First-principles data

CoCrSiTi in F-43m, lattice fixed to that of CrMnCoSi
functional: GGA-PBEsol
mean distance to the nearest neighbour: 2.422 Å
mean distance from the Ti site to its 8 nearest neighbours: 2.422 Å

BaSrTe<sub>2</sub> in R-3m, uniaxial [11-20] strain of -1.5%
functional: MACE-MPA-0 (machine-learned potential)
remark: without LO-TO splitting
highest zone-center phonon frequency: 127 cm⁻¹

Cu<sub>4</sub>S<sub>3</sub>Tl in P4/mmm
functional: GGA-PBEsol
elastic constant C33: 73.78 GPa
elastic constant C44: 18.22 GPa
Poisson's ratio (Hill average): 0.363
longitudinal speed of sound in a polycrystal: 3.489 km/s
transverse speed of sound in a polycrystal: 1.617 km/s
elastic Debye temperature: 212.0 K

Ba<sub>2</sub>CuSi in R3m, lattice fixed to that of Ba<sub>2</sub>PtSi
functional: HSE06 hybrid DFT
density of states within about 0.2 eV of the Fermi level: 0.515 states/eV per atom
mean Fermi velocity: 3.819 10⁵ m/s

AlMoTi<sub>4</sub> in P4/mmm
functional: OFR2
formation energy: -0.16 eV per atom

BeKLiTe<sub>2</sub> in P3m1
functional: GGA-PBEsol
calculated band gap: 1.58 eV

CsRbK2Au2Sb2 in Pm
functional: r2SCAN meta-GGA
lattice constant a: 6.572 Å
lattice constant b: 6.914 Å
lattice constant c: 6.965 Å
density: 5.180 g/cm³
mean distance to the nearest neighbour: 3.120 Å
β of the conventional cell: 108.9 °

CoB<sub>2</sub>O<sub>4</sub> (cobalt metaborate) in C2/c
functional: HISS
remark: not the ground state; doubtful: the run may have ended in a false, metastable or unconverged electronic or spin state; without LO-TO splitting
highest zone-center phonon frequency: 1201 cm⁻¹

LiNa<sub>2</sub>P in P6<sub>3</sub>/mmc
functional: vdW-DF3-opt1
formation energy: -0.50 eV per atom

CoMo<sub>2</sub>NiTi<sub>8</sub> in I4/mmm
functional: PET-OMat-S (machine-learned potential)
remark: without LO-TO splitting
highest zone-center phonon frequency: 256 cm⁻¹

Cu<sub>2</sub>STe<sub>2</sub> in C2/m, (001)-plane biaxial strain: +3%
functional: r2SCAN+SOC
calculated band gap: 0.00 eV

BeZnGeSiAs4 in I-4
functional: SevenNet-0 (machine-learned potential)
volume: 21.3 Å³ per atom

Ta3Mo in P2/m
functional: r2SCAN meta-GGA
volume: 17.4 Å³ per atom

GdNiO<sub>3</sub> (gadolinium nickelate) in R-3c
functional: r2SCAN meta-GGA
remark: doubtful: the cells may be in different spin or electronic states, so their differences needn't come from the stated change
formation energy: -2.47 eV per atom

Cd<sub>3</sub>Mg<sub>3</sub>Se<sub>2</sub>Te<sub>4</sub> in P3m1
functional: GGA-PBEsol
calculated smallest direct gap: 0.908 eV

RhZr<sub>2</sub> in I4/mcm
functional: r2SCAN meta-GGA
lowest optical phonon at the zone centre (negative if imaginary): 82.82 cm⁻¹

delta-tungsten mononitride in P-6m2, +2.25% [0001]/[1-100] shear strain
functional: r2SCAN meta-GGA
density of states within about 0.2 eV of the Fermi level: 0.496 states/eV per atom
mean Fermi velocity: 7.257 10⁵ m/s
energy relative to the unstrained cell: 1.967 meV/atom
shear stress: 2.812 GPa

Fe<sub>2</sub>MnRh in I4/mmm
functional: GGA-PBEsol
remark: doubtful
density: 9.447 g/cm³
mean distance to the nearest neighbour: 2.540 Å
lattice constant a: 3.592 Å
lattice constant c: 7.343 Å
mean distance from the Mn site to its 12 nearest neighbours: 2.559 Å

Fr<sub>2</sub>H<sub>2</sub>Pt in I4/mmm
functional: r2SCANh
calculated band gap: 2.10 eV

MoAs (molybdenum monoarsenide) in P-6m2, uniaxial [0001] strain of -2%
functional: HSE06 hybrid DFT
calculated band gap: 0.00 eV

SSe<sub>2</sub>TeZr<sub>2</sub> in Pm
functional: HSE12
calculated band gap: 0.50 eV

SrZrO3 in Pnma, +1% biaxial strain in the (001) plane
functional: GW (G0W0 from r2SCAN)
calculated smallest direct gap: 5.469 eV

InGaAl4N6 in Cm
functional: r2SCAN meta-GGA
volume: 11.3 Å³ per atom

Al<sub>2</sub>CuSe<sub>4</sub> in P-42m
functional: PET-OMAD-S (machine-learned potential)
shear modulus (Hill average): 5.95 GPa
Young's modulus (Hill average): 17.10 GPa
elastic constant C11: 60.30 GPa
elastic constant C12: 45.74 GPa
elastic constant C13: 33.76 GPa
elastic constant C33: 60.43 GPa

SiTa in I4<sub>1</sub>md
functional: TM
density of states within about 0.2 eV of the Fermi level: 0.830 states/eV per atom
mean Fermi velocity: 2.422 10⁵ m/s

TaRh2Ru in P4/mmm
functional: PET-OMat-S (machine-learned potential)
remark: without LO-TO splitting
highest zone-center phonon frequency: 211 cm⁻¹

Ag<sub>2</sub>Cs<sub>2</sub>SeTe in P4mm
functional: mBJ
mean electron effective mass: 0.29 electron masses

C<sub>2</sub>HfSi in P6<sub>3</sub>mc
functional: GGA-PBEsol
elastic Debye temperature: 393.9 K

CaF<sub>6</sub>Sn in Fm-3m
functional: vdW-DF-cx
formation energy: -3.05 eV per atom

CuNiSb in P4/nmm
functional: GGA-PBEsol
lowest optical phonon at the zone centre (negative if imaginary): 94.94 cm⁻¹
resistivity from phonons at 300 K (in the basal plane): 13.67 μΩ cm
resistivity from phonons at 300 K (along c): 13.06 μΩ cm
electron-phonon coupling constant λ: 0.347
electrons' mean free path at 300 K: 7.392 nm

Al<sub>5</sub>NbRuTi in P4/mmm
functional: r2SCAN meta-GGA
volume: 15.3 Å³ per atom

SrLaPt2Zn2 in P-3m1
functional: HSE06 hybrid DFT
formation energy: -0.86 eV per atom